quartz (SiO$_2$) (P3$_2$21, #154), (V$_{\mathrm{O}}$–F$_{\mathrm{O}}$) defect complex, total magnetic moment 0 μB for q = +3 and 1 μB for q = +2, metastable configuration at q = +2
functional: HISS
remark: one charge is never the lowest (negative U); the pair isn't bound at some charges; an unsure charge correction
mass-weighted displacement ΔQ between the charge states (+3/+2): 9.81 amu^½ Å
largest displacement of an atom between the charge states (+3/+2): 1.01 Å

bare monoclinic HfO2(-111), surface Hf atom (bonded to 6 O, and to N of the adsorbate; 0.8 Å below the adsorbate-free surface's top heavy atom; one of 2 alike) beside intact adsorbed ZrCp(NMe2)3, coverage 0.76 per nm²
functional: r²SCAN ΔSCF on r²SCAN+rVV10 geometries
remark: its lab check passed, but had no case like this; less sure for a transition metal in a compound
core-level Hf 4f7/2 binding-energy shift (relative to the substrate's own line): -0.23 eV
initial-state part of the Hf 4f7/2 shift (relative to the substrate's own line): -0.22 eV
final-state (screening) part of the Hf 4f7/2 shift (relative to the substrate's own line): -0.01 eV